Calculated properties

1. rhombohedral antimony telluride: HSE06+D3 lattice constant a 4.202 angstrom, cell parameter along the c axis 29.849 angstrom; vs experimental value: a = 4.264, c = 30.453 Å (tetradymite type)
2. auricupride (Cu3Au): BEEF-vdW lattice constant a 3.823 angstrom; vs experimental value: a = 3.76 Å (Cu3Au type (L1_2))